O$_7$S$_2$Sn (P3, #143) was studied in r²SCAN+rVV10, where its self-trapping energy E$_{ST}$ of a hole equals 1.13 eV and its depth of the hole polaron level equals 2.51 eV.